Calculated properties

Compound, Space group, System, Theory, Remark, Result
D022 Al3Hf, I4/mmm, D022 structure, r²SCAN + Boltzmann transport, this method missed its lab check, phonon-limited resistivity at 295 K (along a) 9.10 μΩ cm; phonon-limited resistivity at 295 K (along c) 9.86 μΩ cm; phonon-limited resistivity at 295 K (averaged over directions) 9.34 μΩ cm
Cl at the coincidence interface of Rh(111) with Si-terminated 3C-SiC(111), -, "substituting for Rh 1.3 Å from the interface plane, one solute atom per 0.75 nm², matched at 4:3 surface cells, rotated by 30°, SiC strained by 0.7% and 0.7%", r²SCAN, "not checked against measurements; an idealized interface, with no sites tried inside the SiC", segregation energy from a substitutional site in bulk Rh (negative if bound) -0.73 eV
one H2O molecule on free-standing graphene with a divacancy whose 4 rim atoms are replaced by O, -, at the transition state for passing through, r²SCAN+rVV10, -, harmonic wavenumber of the guest with the sheet held still (highest mode) 3949 cm-1; harmonic wavenumber of the guest with the sheet held still (2nd highest mode) 3848 cm-1; harmonic wavenumber of the guest with the sheet held still (3rd highest mode) 1642 cm-1; harmonic wavenumber of the guest with the sheet held still (4th highest mode) 709 cm-1; harmonic wavenumber of the guest with the sheet held still (5th highest mode) 631 cm-1; harmonic wavenumber of the guest with the sheet held still (6th highest mode) 485 cm-1
the reaction Al(C2H5)3* → Al(C2H5)2* + C2H5* on Al-terminated θ-CuAl2(001) precovered with 2.2 dmap per nm², -, "1.83 nm² cell, dmap: 1-dimethylamino-2-propoxide", RPBE//rev-vdW-DF2, "the layer rearranges into a higher form than its reference, and a lower one may exist; it binds differently on the clean surface; the clean surface's cell may differ in width", "energy of the transition state less that on the clean surface, both relative to the gas 0.99 eV"
the gas-phase dissociation Si(O)HMe⁺ → Si(O)Me⁺ + H, -, -, ωB97M-V//ωB97X-D3(BJ), not checked against measurements; the ion is at best metastable, dissociation energy at 0 K 1.81 eV
clean Mo(110) surface, -, "surface Mo atom (bonded to 10 Mo, and to N of the adsorbate; level with the adsorbate-free surface's top heavy atom; one of 2 alike) beside intact adsorbed NO, coverage 0.89 per nm²", RPBE ΔSCF on r²SCAN+rVV10 geometries, -, "core-level Mo 3d5/2 binding energy (from the Fermi level, calibrated to one measured line) 227.75 eV; core-level Mo 3d5/2 binding-energy shift (relative to the substrate's own line) -0.15 eV"
interstitial H in amorphous In-Ga-Zn oxide (In:Ga:Zn = 3:2:1), -, "charge -1, as a hydroxyl whose O is bonded to Ga at 2.02 Å, Zn at 2.19 Å, In at 2.34 Å, with the next O 2.28 Å from H", r²SCAN, a learned potential made the glass; this method's wavenumbers just missed their lab check, harmonic O-H stretch wavenumber 3624 cm-1; O-H bond length 0.973 Å; Bader charge of H 0.60 e
Ca₂HfO₄ member of the Ruddlesden-Popper homologous series, -, "stress-free, space group Pbca, the ideal Ruddlesden-Popper cell's axes a ≤ b", PBEsol on r²SCAN+rVV10 geometries, not checked against measurements, mean Born effective charge of O along a -2.54 e; mean Born effective charge of O along b -2.54 e; mean Born effective charge of O along c -2.46 e
A-La₂O₃, -, "Oᵢ, charge -1, spin 1/2, about C2h symmetry, nucleus: La with 8 O at 2.39 to 2.83 Å, 2.69 Å from the atom with the most spin, mean of 2 alike", HSE06, this charge is never the stable one; the isotropic part lacks core polarization, isotropic ¹³⁹La hyperfine coupling a -17.6 MHz; axial ¹³⁹La hyperfine coupling b (A∥ = a + 2b) 2.78 MHz
clean (-111)-oriented monoclinic HfO₂ surface, -, "C atom (bonded to 2 C and N) of intact adsorbed aniline, coverage 0.76 per nm²", HSE06 ΔSCF on r²SCAN+rVV10 geometries, "its lab check passed, but had no case like this", "core-level C 1s binding energy (from the vacuum level of the adsorbate-free surface, calibrated to one measured line) 291.37 eV"
the reactant complex of the gas-phase reaction HfCp2Cl2 + SiH(OSiH3)3 → HfHCp2Cl + SiCl(OSiH3)3, -, singlet; second reactant: a molecular model of a hydride; surface modeled: silica, ωB97X-D3(BJ), -, entropy at 298 K and 1 bar relative to the separated reactants -176.8 J/(mol K); total Hirshfeld charge on the first reactant's atoms 0.12 e
vacuum-separated ZrO₂ (111) slab containing 5 cation layers and constructed from the monoclinic structure (space group P21/c), -, with 4 H2O taken up on each face per 49 Å² cell, LDA on r²SCAN+rVV10 geometries, the same calculation in r2SCAN+rVV10 missed its lab check, "surface energy (mean of both faces, relative to the crystal and free H2O at 0 K) -0.51 J/m2; energy change from the bare film (per H2O taken up, negative if favorable) -1.565 eV"
amorphous Ga₂O₃ (a-Ga₂O₃), -, "O atom (neighbours Ga at 1.94 Å (which has 5 O), Ga at 1.97 Å (4 O), Ga at 2.03 Å (6 O), Ga at 2.06 Å (5 O)), defect-free, quenched sample 2, 1 eV broadening, energy scale calibrated to ZnO's measured peak", LAK with a full core hole on r²SCAN geometries, such values missed their lab check; a learned potential made the glass, onset of the O K-edge absorption (where the cross-section reaches 0.25 Mb) 533.07 eV; centroid of the O K-edge absorption (over 528 to 548 eV) 539.02 eV; peak energy of the O K-edge absorption (1st of 2 peaks) 535.1 eV; peak energy of the O K-edge absorption (2nd of 2 peaks) 539.7 eV
perovskite LaScO3, -, "(001) film at +3% biaxial strain, space group P21/m, pseudocubic axes a ≤ b, single domain at 0 K and fixed strain", r²SCAN+rVV10 with PBEsol's Born charges and ε∞, not checked against measurements, mean static permittivity 36.7; static permittivity normal to the film 28.1; static permittivity along a 40.9; static permittivity along b 41.2; static permittivity along c 28.1
reaction GeH₂(OH)(g) → GeH₂(g) + OH(g), -, -, PBE0-D3(BJ)//ωB97X-D3(BJ), not checked against measurements, bond dissociation energy at 0 K 3.16 eV
substitutional Mg on Al sites at the Σ3 (112)[1-10] STGB in CsCl-structured NiAl, -, 2.49 solute atoms per nm², r²SCAN + Landauer transport, this method missed its lab check on pure metals' clean boundaries; may not be converged, specific resistance added to the clean boundary's 0.027 fΩ m²; specific resistance 0.317 fΩ m²; mean electron reflection probability 24.9 %; Landauer conductance per area 0.7858 ×10¹⁵ S/m²